{"compound": "Ba2Mg3Si4", "space_group": "P-1", "system": "gallium at the silicon position (Ga_{Si}) (site 2 of 4), 1 in 16", "method": "DFT-r2SCAN", "lattice constant a [Å]": 4.622, "lattice constant b [Å]": 6.492, "lattice constant c [Å]": 15.73, "mean distance from the doped site to its 5 nearest neighbours [Å]": 2.733, "change in volume per atom [%]": 0.577}
{"compound": "La2ZnCrO6", "space_group": "R-3", "system": "(11-20) surface, 11.1 Å film", "method": "DFT-PBEsol", "surface energy [J/m²]": 1.0}